We ran DFT-r2SCAN on Cl$_3$FRb$_2$V (100) (Immm) (6.3 Å thick film) (remark: not the ground state) and found that its surface energy σ is 0.36 J/m².
When the (010) surface of Co6GaAl5 (Cmmm) (6.0 Å film) is calculated with DFT (LDA) (remark: doubtful: it includes the strain energy of another functional's geometry), the surface energy σ is 2.55 J/m².